{"formula": "a single Ru adatom on β-Si3N4(10-10) with 4.5 NH2 and 4.5 NH per nm²", "case": "unreacted with the surface", "xc": "rev-vdW-DF2", "remark": "the same calculation in r2SCAN+rVV10 missed its lab check; may include a change of the surface itself; rests on an intact structure that is metastable against reacting with the surface", "energy released on adsorbing a free atom from vacuum (positive if exothermic) [eV]": 2.13}
{"formula": "single Mo adatom on Si0.5Ge0.5(100)-(2×1), with one H on each dimer atom", "case": "allowing chemical reaction with the surface", "xc": "r2SCAN+rVV10", "remark": "this method missed its lab check; an atom lies within the surface; it reacts with the surface, and a lower structure may well be missing", "energy released on adsorbing a free atom from vacuum (positive if exothermic) [eV]": 2.35}
{"formula": "single Mo atom adsorbed on clean TiN(100)", "case": "non-reacted adsorption configuration", "xc": "RPBE", "remark": "the same calculation in r2SCAN+rVV10 missed its lab check", "energy released on adsorbing a free atom from vacuum (positive if exothermic) [eV]": 1.69}
{"formula": "lone antimony adatom on monolayer MoS₂", "case": "non-reacted adsorption configuration", "xc": "rev-vdW-DF2", "remark": "the same calculation in r2SCAN+rVV10 missed its lab check", "energy released on adsorbing a free atom from vacuum (positive if exothermic) [eV]": 0.50}
{"formula": "single W adatom on hydroxylated α-Al2O3(0001), with 15.3 bridging OH per nm²", "case": "non-reacted adsorption configuration", "xc": "r2SCAN+rVV10", "remark": "this method missed its lab check", "energy released on adsorbing a free atom from vacuum (positive if exothermic) [eV]": 0.91}
{"formula": "a single Mo adatom on Ru(0001)", "case": "unreacted with the surface", "xc": "DFT-PBEsol", "remark": "the same calculation in r2SCAN+rVV10 missed its lab check", "energy released on adsorbing a free atom from vacuum (positive if exothermic) [eV]": 6.11}
{"formula": "isolated Pt adatom on the clean p(2×2) buckled-dimer Si(100) surface", "case": "allowing chemical reaction with the surface", "xc": "DFT-PBEsol", "remark": "the same calculation in r2SCAN+rVV10 missed its lab check; an atom lies within the surface; it reacts with the surface, and a lower structure may well be missing; the program warned about an electronic state", "energy released on adsorbing a free atom from vacuum (positive if exothermic) [eV]": 6.21}
{"formula": "one Mo adatom on the clean monoclinic HfO₂(1̄11) surface", "case": "non-reacted adsorption configuration", "xc": "r2SCAN+rVV10", "remark": "this method missed its lab check; rests on an intact structure that is metastable against reacting with the surface", "energy released on adsorbing a free atom from vacuum (positive if exothermic) [eV]": 1.18}